DFT results

We ran HSE06 on ordered Ba0.25Sr0.75Se0.25Te0.75 (No. 38) (-2% biaxial strain in the (010) plane) (remark: doubtful) and found that its electron effective mass is 0.35 m_e.
When Ba2AlNbO6 (Fm-3m) (-1% biaxial strain in the (111) plane) is calculated with r²SCAN (remark: doubtful: the result may have an error that comes from the set-up or the analysis), the electron effective mass is 1.04 m_e.
When RuAgF6 (No. 148) is calculated with HSE06 (remark: doubtful: the cell may not be fully relaxed), the electron effective mass is 4.14 m_e.
When ordered KPbAs0.5P0.5 (No. 160) is calculated with HSE06, the electron effective mass is 0.16 m_e.
We ran r²SCAN on ordered SrCd0.5Zn0.5OSe (No. 156) and found that its electron effective mass is 0.22 m_e.
We ran HLE17 on ordered Ba1.5Ca0.5GeO4 (No. 164) and found that its electron effective mass is 0.49 m_e.
We ran rVV10 on CS2 (No. 60) (remark: doubtful) and found that its electron effective mass is 1.23 m_e.
We ran LDA on C30H12O4 (No. 2) (at 8 GPa) and found that its electron effective mass is 1.81 m_e.
We ran PBEsol+D3(BJ) on CsIO3 (No. 160) (-2.4% biaxial strain in the (0001) plane) and found that its electron effective mass is 0.46 m_e.
When ordered Ga0.25Al0.75P0.5Sb0.5 (No. 38) (-2% uniaxial strain along [001]) is calculated with optB88-vdW, the electron effective mass is 0.14 m_e.
We ran r2SCAN+D3(BJ) on MgSnO3 (No. 99) and found that its electron effective mass is 0.25 m_e.
We ran r2SCAN+rVV10 on Mg6GeO8 (No. 225) (+1.6% biaxial strain in the (001) plane) and found that its electron effective mass is 0.36 m_e.
We ran TPSS on HfPtS3Te (No. 156) (+4.5% uniaxial strain along [0001], other dimensions held) and found that its electron effective mass is 0.65 m_e.
We ran r2SCAN+rVV10 on C16H4Cl4N4 (No. 2) and found that its electron effective mass is 3.31 m_e.
We ran r²SCAN on C8H6CrS4 (P-1) and found that its electron effective mass is 1.79 m_e.
When Pb3STe2 (No. 71) is calculated with r²SCAN (remark: doubtful), the electron effective mass is 0.17 m_e.